Calculated properties

a-MoO3 surface (4.1 OH nm⁻²) representing the native oxide of molybdenum, reaction O-H* + HfI4 → O-HfI3* + HI, 1.46 nm² cell by r2SCAN+rVV10 (remark: one patch of a glass that a learned potential made) -> dTS(H–I) of the bond formed in the reaction 1.78 angstrom, dTS(Hf–O) of the bond formed in the reaction 2.17 angstrom, dTS(O–H) of the bond cleaved in the reaction 1.37 angstrom, dTS(Hf–I) of the bond cleaved in the reaction 3.12 angstrom, lower bound on the magnitude of the imaginary vibrational frequency at the transition state 638 cm^-1, ZPE contribution to the energy of the transition state measured from the separated reactants -0.16 eV
O-covered TiN(111) (1 ML O in the sites the next N layer would occupy), 1/3 of the O carrying H, reaction O-H* + HfI4 → O-HfI3* + HI, 0.93 nm² cell by r2SCAN+rVV10 -> dTS(H–I) of the bond formed in the reaction 2.03 angstrom, dTS(Hf–O) of the bond formed in the reaction 2.19 angstrom, dTS(O–H) of the bond cleaved in the reaction 1.09 angstrom, dTS(Hf–I) of the bond cleaved in the reaction 4.00 angstrom, lower bound on the magnitude of the imaginary vibrational frequency at the transition state 32 cm^-1, ZPE contribution to the energy of the transition state measured from the separated reactants -0.10 eV
methylated a-SiO2 (SiOCH model) with 2.8 Si-CH3 and 1.4 OH per nm², reaction O-H* + EtI → O-C2H5* + HI (EtI = iodoethane), 1.45 nm² cell by r2SCAN+rVV10 (remark: one patch of a glass that a learned potential made; the slab may have a lower form) -> dTS(H–I) of the bond formed in the reaction 2.28 angstrom, dTS(C–O) of the bond formed in the reaction 2.32 angstrom, dTS(O–H) of the bond cleaved in the reaction 1.00 angstrom, dTS(C–I) of the bond cleaved in the reaction 3.28 angstrom, lower bound on the magnitude of the imaginary vibrational frequency at the transition state 316 cm^-1, ZPE contribution to the energy of the transition state measured from the separated reactants -0.07 eV
amorphous TiO2 with 4.1 OH/nm², reaction O-H* + HfI4 → O-HfI3* + HI, 1.46 nm² cell by r2SCAN+rVV10 (remark: one patch of a glass that a learned potential made) -> dTS(H–I) of the bond formed in the reaction 1.74 angstrom, dTS(Hf–O) of the bond formed in the reaction 2.10 angstrom, dTS(O–H) of the bond cleaved in the reaction 1.52 angstrom, dTS(Hf–I) of the bond cleaved in the reaction 3.37 angstrom, lower bound on the magnitude of the imaginary vibrational frequency at the transition state 307 cm^-1, ZPE contribution to the energy of the transition state measured from the separated reactants -0.11 eV